Computed values

Formula & Space group & Case & Functional & Remark & Electron effective mass [electron masses] \\
\hline
Ag2CaGeS2Se2 & C2, monoclinic & - & TM & - & 0.25 \\
In4SSe2Te & Pm, monoclinic & - & r2SCAN & - & 0.14 \\
Hg2Mg2SSe3 & Cm & - & r2SCAN & - & 0.08 \\
LuS2 & C2/m, monoclinic & - & PBEsol & - & 0.36 \\
AgAl3In2Se8 & P-4, tetragonal & - & PBEsol & - & 0.15 \\
CdCs2GeO2S2 & C2, monoclinic & - & PBEsol & - & 0.36 \\
O6PbRa2Te & Fm-3m, cubic & - & PBEsol & - & 0.35 \\
RhTeBr & P21/m & sheet, 4 layers & EV93 & - & 0.28 \\
LaO6ScY2 & Cm, monoclinic & - & BEEF-vdW & - & 1.98 \\
PtS6Sn2 & C2/m, monoclinic & - & rev-vdW-DF2 & - & 0.44 \\
GeSSe & P21/c, monoclinic & - & N12 & - & 0.86 \\
ordered Si0.75Ge0.25S & Cm, monoclinic & - & r²SCAN+D3(BJ) & doubtful: the gap is so narrow that the bands may be inverted & 0.26 \\